Computed values

Calculations on V on Si's site in amorphous Si3N4 (mean over sites) with DFT-HSE06 (remark: this method missed its lab check in oxides; a learned potential made the glass) yield a vertical trap level above the valence band edge for q = +1 → 0 of 1.62 eV, an EC − Et, vertical transition +1 → 0 of 2.59 eV, a vertical trap level above the valence band edge for q = 0 → -1 of 3.03 eV, an EC − Et, vertical transition 0 → -1 of 1.18 eV, a vertical trap level above the valence band edge for q = -1 → 0 of 1.29 eV and an EC − Et, vertical transition -1 → 0 of 2.92 eV. Calculations on a Cu interstitial defect in amorphous TiO (atomic ratio Ti:O = 33.3:66.7) (mean of the individual site values) with DFT-HSE06 (remark: this method missed its lab check; a learned potential made the glass; often inside a band) yield a vertical trap level above the valence band edge for q = +2 → +3 of -0.16 eV and an EC − Et, vertical transition +2 → +3 of 4.41 eV.